DFT results

Within r²SCAN+U, monoclinic Sr6Ca2Co3Fe5O24 (No. 3) is found to have a strontium 4d density of states at the Fermi energy per eV per strontium atom of 0.002, a calcium 3d density of states at the Fermi energy per eV per calcium atom of 0.002, a cobalt 3d density of states at the Fermi energy per eV per cobalt atom of 0.093, an iron 3d density of states at the Fermi energy per eV per iron atom of 0.11 and an oxygen 2p density of states at the Fermi energy per eV per oxygen atom of 0.11.
Within r2SCAN meta-GGA, cubic ZrMoCr4 (No. 216) is found to have a V/N of 14 Å³/atom.
Within r²SCAN+rVV10 shifted to the HSE06 gap, rhombohedral MoTeSe (No. 160) is found to have a refractive index perpendicular to the c axis at 589 nm of 4.94 and a c-axis refractive index at 589 nm of 3.85.
Within r2SCAN meta-GGA, L12 MnNi3 (Pm-3m) is found to have an unscreened Drude plasma frequency ħω_p of 5.89 eV, an energy of the lowest plasmon mode of 7.74 eV, a solar-weighted absorptance of an optically thick sample of 38 %, a luminous transmittance T_lum for a 10 nm thin film of 13 % and a ⟨ε2^inter⟩ (800–2500 nm) of 27.
trigonal Ba2ZnCoO2Te2 (No. 156) was studied in r²SCAN+rVV10, where its electron band mass equals 5.10 m₀.
Within r²SCAN+rVV10, C18H24K2O8S2 (P-1) is found to have a stiffness coefficient c44 of 17.0 GPa, a stiffness coefficient c55 of 6.0 GPa, a stiffness coefficient c66 of 5.2 GPa, a stiffness coefficient c14 of 0.4 GPa, a stiffness coefficient c15 of -0.7 GPa and a stiffness coefficient c16 of 2.6 GPa.
Within r²SCAN+rVV10, monoclinic Sr2RhIr (No. 8) is found to have a V/N of 33 Å³/atom.
tetragonal NbCo9Al2 (No. 123) was studied in r2SCAN meta-GGA, where its ρλ figure of merit along the worst transport axis equals 30.2 ×10⁻¹⁶ Ω m² and its current spin polarization equals 43 %.
Within r2SCAN meta-GGA, orthorhombic Ca3Pt2Ga3 (No. 63) is found to have an interband part of Im ε(ω) at a photon energy of 3 eV of 8.6 and an interband part of Im ε(ω) at a photon energy of 5 eV of 6.2.
Within r2SCAN meta-GGA, orthorhombic La4AgGeN (No. 63) is found to have an electronic density of states at the Fermi level N(EF) of 0.13 per eV per atom.
Within r2SCAN meta-GGA, monoclinic Pd3Au2Al2 (No. 12) is found to have a formation enthalpy of -0.6 eV/atom.
monoclinic C12H12CdO6 (No. 15) was studied in r²SCAN+rVV10, where its per-atom electron population of the occupied O(2p) states equals 4.9 and its band center ε_2p − E_VBM of occupied O states equals -3.67 eV.
Within r²SCAN+U, rhombohedral CoSc2TiO6 (No. 146) is found to have a zz component of the Co electric-field-gradient tensor in its principal axis system of 8.91 ×10²¹ V/m², a cobalt electric field gradient (EFG) asymmetry parameter of 0.00, a size of the Co NMR quadrupolar coupling CQ of 90.5 MHz, a highest Co NQR frequency of 19.4 MHz, a zz component of the Ti electric-field-gradient tensor in its principal axis system of 1.78 ×10²¹ V/m² and a titanium electric field gradient (EFG) asymmetry parameter of 0.00.
monoclinic Mg2RhSn2 (No. 12) was studied in r2SCAN meta-GGA, where its shortest Rh–Sn bond length equals 2.62 angstrom and its shortest Mg–Rh bond length equals 2.82 angstrom.
Within r²SCAN+U, monoclinic BiTiWO6 (No. 5) is found to have a Js of 0.10 T.
Within r2SCAN meta-GGA, tetragonal Co3NiPt4 (No. 139) is found to have a hyperbolic window width of 0.00 eV and a ⟨ε2^inter⟩ (800–2500 nm) of 36.
Within r2SCAN meta-GGA, tetragonal Li2SrZrO4 (No. 121) is found to have a shortest Zr–O bond length of 1.98 angstrom, a shortest Li–O bond length of 2.03 angstrom and a shortest Sr–O bond length of 2.50 angstrom.
Within r2SCAN meta-GGA, monoclinic KSnVO5 (No. 15) is found to have an electron band mass of 1.10 m₀.
Within r²SCAN+rVV10, triclinic C18H11IN2O (No. 2) is found to have a per-atom electron population of the occupied N(2p) states of 3.1, a band center ε_2p − E_VBM of occupied N states of -5.18 eV, a per-atom electron population of the occupied I(5p) states of 4.9 and a band center ε_5p − E_VBM of occupied I states of -2.43 eV.
tetragonal RaHBr (No. 129) was studied in r²SCAN+rVV10, where its average QTAIM atomic volume of Ra equals 30.5 Å3, its average QTAIM atomic volume of H equals 12.6 Å3 and its average QTAIM atomic volume of Br equals 38.3 Å3.
tetragonal ScNiIrSi3 (No. 139) was studied in r2SCAN meta-GGA, where its size of the Ni NMR quadrupolar coupling CQ equals 14.1 MHz and its highest Ni NQR frequency equals 7.06 MHz.
Within r²SCAN+rVV10, orthorhombic LiTl2CuCl4 (No. 70) is found to have a zz component of the Cu electric-field-gradient tensor in its principal axis system of -0.42 ×10²¹ V/m², a copper electric field gradient (EFG) asymmetry parameter of 0.06, a size of the Cu NMR quadrupolar coupling CQ of 2.21 MHz, a highest Cu NQR frequency of 1.11 MHz, a zz component of the Cl electric-field-gradient tensor in its principal axis system of 6.80 ×10²¹ V/m² and a chlorine electric field gradient (EFG) asymmetry parameter of 0.26.
Within r2SCAN meta-GGA, rhombohedral Cr2AlC (No. 166) is found to have an average QTAIM atomic volume of Cr of 11.0 Å3, an average QTAIM atomic volume of Al of 15.5 Å3 and an average QTAIM atomic volume of C of 9.9 Å3.
Within r²SCAN+U+rVV10, InSnVF6 (P1) is found to have an average QTAIM atomic volume of In of 26.2 Å3, an average QTAIM atomic volume of Sn of 22.0 Å3, an average QTAIM atomic volume of V of 7.9 Å3 and an average QTAIM atomic volume of F of 14.2 Å3.
Within r2SCAN meta-GGA, monoclinic Ca2InVO6 (No. 14) is found to have an electron effective mass for density of states calculations of 3.1 m₀, an effective density of states in the conduction band at 300 K of 1.4e+20 cm^-3, a CB1–CB2 separation of 0.04 eV, a hole effective mass mp* of 4.7 m₀, a hole density-of-states effective mass of 13 m₀ and an effective density of states in the valence band at 300 K of 1.2e+21 cm^-3.
tetragonal ThPt2Ge2 (No. 129) was studied in r2SCAN meta-GGA, where its calculated E_gap equals 0.0 eV.
ZrTa2Mo (Immm) was studied in r2SCAN meta-GGA, where its zz component of the Zr electric-field-gradient tensor in its principal axis system equals 5.40 ×10²¹ V/m², its zirconium electric field gradient (EFG) asymmetry parameter equals 0.84, its size of the Zr NMR quadrupolar coupling CQ equals 23.0 MHz, its highest Zr NQR frequency equals 6.23 MHz, its zz component of the Ta electric-field-gradient tensor in its principal axis system equals 5.32 ×10²¹ V/m² and its tantalum electric field gradient (EFG) asymmetry parameter equals 0.55.
rhombohedral Zr6IrZn (No. 148) was studied in r2SCAN meta-GGA, where its mean Bader charge on zirconium atoms equals 0.70 e, its mean Bader charge on iridium atoms equals -2.80 e and its mean Bader charge on zinc atoms equals -1.40 e.
Within r²SCAN with spin–orbit coupling, monoclinic Bi2(SO4)3 (No. 14) is found to have a bandgap (r2SCAN, SOC included) of 3.62 eV.
Within r2SCAN meta-GGA, tetragonal Pd5ZnAl4 (No. 123) is found to have an unscreened Drude plasma frequency ħω_p of 7.53 eV, a lowest principal unscreened plasma frequency of 7.26 eV, an energy of the lowest plasmon mode of 18.24 eV, a negative of the ratio of the real to the imaginary part of the permittivity at 633 nm of 3.7, a solar-weighted absorptance of an optically thick sample of 24 % and a luminous transmittance T_lum for a 10 nm thin film of 68 %.
monoclinic La4Au5Ge2 (No. 10) was studied in r2SCAN meta-GGA, where its per-atom electron population of the occupied La(5d) states equals 2.1, its occupied La 5d band centre relative to EF equals -2.62 eV, its per-atom electron population of the occupied La(4f) states equals 0.2, its occupied La 4f band centre relative to EF equals -2.12 eV, its per-atom electron population of the occupied Au(5d) states equals 9.6 and its occupied Au 5d band centre relative to EF equals -4.83 eV.
Within r²SCAN+U, orthorhombic DyMnO3 (No. 62) is found to have a bulk modulus divided by modulus of rigidity of 2.22, a speed of sound (longitudinal) of 6.03 km s⁻¹, a transverse elastic wave velocity vt of 3.20 km s⁻¹, an average acoustic velocity of 3.57 km s⁻¹, a Debye temperature of 474 K and a minimum lattice thermal conductivity of 1.4 W/(m·K).